DFT results

Compound, Symmetry, Case, Method, Remark, Calculated band gap [eV], experiment
Co3PtPdNi7, No. 47, -, PBEsol, -, 0.00, -
C7H5P, No. 7, at 1.5 gigapascals, r2SCAN+D3(BJ), -, 2.60, -
Ba4AsTe2I, No. 139, using the Ba4SbTe2I cell parameters, LAK, -, 1.21, -
FePtNi3, Cmcm, on the lattice of FeCoNi3, SOGGA, -, 0.00, -
CaNiBr6, No. 148, -, r2SCAN+rVV10, -, 0.52, -
SiGe, P-6m2, +1.5% biaxial strain in the (10-10) plane, TASK, -, 0.80, "Si0.5Ge0.5 (alloy, amorphous): optical gap 1.45 eV (film, hydrogenated a-Si,Ge:H, about 50 at.% Ge, glow discharge, Tauc plot)"
Co7Ni2Cu, No. 156, under uniaxial strain of -2.4% in the [0001] direction, PBEsol, -, 0.00, -
LaNi7O12, No. 204, at 9 gigapascals, HSE06, -, 0.00, -
MnGaNO, Pca21, -, PBE0, not the ground state, 2.30, -
Y3Fe2Au, No. 123, using the Y3Ru2Au cell parameters, HSEsol, -, 0.00, -
In2SeS, P-6m2, -, B3LYP, -, 1.60, -
Mo4AlGeC2, P-6m2, -2.4% biaxial strain in the (10-10) plane, HSE06, -, 0.00, -